Calculated properties

Calculations on the etch step (*O)3Si(OH) + HF(g) + NH3(g) → (*O)2SiF(OH) + *OH + NH3(g) (HF breaking the Si-O back bond, with NH3 as the proton's relay) on α-cristobalite SiO2(101) with 4.9 single Si-OH groups per nm² (in-plane supercell area: 1.63 nm2) with ωB97M-V//r2SCAN+rVV10 (remark: r2SCAN+rVV10 missed its lab check on barriers; a barrierless path may exist; a better way to the gas may need less; a higher saddle may lie on the way; other bonds change too; the saddle covers only a later part of the step) yield an overall activation barrier including product desorption (maximum energy increase from any state to a subsequent one) of 1.60 eV.
Calculations on the ligand transfer F* + AlCl2(CH3) → Cl* + AlFCl(CH3), which hands Cl to a top Al atom (originally bonded to 2 O and 2 F) on fluorinated alpha-Al2O3(0001), 10.2 F/nm² (in-plane supercell area: 1.37 nm2) with RPBE//r2SCAN+rVV10 (remark: r2SCAN+rVV10 missed its lab check on barriers; a higher saddle may lie on the way; a lower path may exist; a more strongly bound state lies off this path; the starting site has a lower form) yield an overall activation barrier including product desorption (maximum energy increase from any state to a subsequent one) of 0.70 eV.
With RPBE on rescaled rev-vdW-DF2 geometries, we obtain for inward diffusion of P at the Mo(110) surface (1.8 P atoms/nm², from its most stable site on the surface to that up to 2.15 Å deep) (remark: not checked against measurements; the saddle leads to a state with a displaced host atom) a ZPE-uncorrected overall barrier of 6.32 eV.
Calculations on the ligand transfer F* + CCl4 → Cl* + CFCl3, which hands Cl to a top Hf atom (originally bonded to 5 F and 3 O) on fluorinated monoclinic HfO2(-111) surface at a F coverage of 18.3 nm⁻² (in-plane supercell area: 1.31 nm2) with RPBE//r2SCAN+rVV10 (remark: r2SCAN+rVV10 missed its lab check on barriers; a lower path may exist; other bonds change too; the product has a lower form; the starting site has a lower form; the surface is metastable, as it has a lower form) yield an overall activation barrier including product desorption (maximum energy increase from any state to a subsequent one) of 1.99 eV.